Calculated properties

Task: estimate the AM05 result for Li2MnMo3O8 (#186) (remark: doubtful: it includes the strain energy of another functional's geometry).
Answer: formation energy per atom -1.92 eV atom⁻¹

Task: estimate the DFT-PBEsol result for Ca3LaTa3O12 (#160).
Answer: formation energy per atom -3.13 eV atom⁻¹

Task: estimate the PBE+U result for CdNi2P2O8 (#70).
Answer: formation energy per atom -2.07 eV atom⁻¹

Q: What does DFT (LDA) give for MgCdSn2O4 (P4mm) (remark: doubtful: it includes the strain energy of another functional's geometry)?
A: The formation energy per atom is -1.49 eV atom⁻¹.

Q: What does DFT-PBE give for ScHf2V (#25)?
A: The formation energy per atom is 0.20 eV atom⁻¹.

Q: What does DFT (LDA) give for PbSrRu2O6 (P4mm) (remark: doubtful: it includes the strain energy of another functional's geometry)?
A: The formation energy per atom is -1.71 eV atom⁻¹.

Q: What does DFT-PBEsol give for AuAgSc2 (#225)?
A: The formation energy per atom is -0.60 eV atom⁻¹.

Task: estimate the r2SCAN+D3(BJ) result for HAlO2 (#59) (remark: doubtful: it includes the strain energy of another functional's geometry).
Answer: formation energy per atom -2.53 eV atom⁻¹
When HAlO2 (phase not stated) is measured, the formation enthalpy is -2.55 eV/atom (298 K).

Task: estimate the DFT (LDA) result for BaHfPt2 (#38).
Answer: formation energy per atom -0.59 eV atom⁻¹

Q: What does PET-OMAD-S (machine-learned potential) give for In3B2N5 (R3m)?
A: The formation energy per atom is 0.11 eV atom⁻¹.

Q: What does DFT-PBEsol give for LiInTi2O6 (#146)?
A: The formation energy per atom is -2.66 eV atom⁻¹.

Q: What does DFT-PBEsol give for Ni2GeSi (#11)?
A: The formation energy per atom is -0.46 eV atom⁻¹.

Q: What does SCAN give for LuCo4P2 (P42/mnm) (remark: doubtful: it includes the strain energy of another functional's geometry)?
A: The formation energy per atom is -0.68 eV atom⁻¹.

Task: estimate the LAK result for YScN2 (#8) (remark: doubtful: it includes the strain energy of another functional's geometry).
Answer: formation energy per atom -1.94 eV atom⁻¹

Q: What does SCAN give for SnSiGe2 (#115) (remark: doubtful: it includes the strain energy of another functional's geometry)?
A: The formation energy per atom is 0.09 eV atom⁻¹.

Task: estimate the DFT-PBEsol result for RuCuAl2 (#123).
Answer: formation energy per atom -0.51 eV atom⁻¹